[a fit to the RPA's screening (on r2SCAN's bands)] α-zinc pyrovanadate [C2/c]: inverse range of the screening = 1.33 Å⁻¹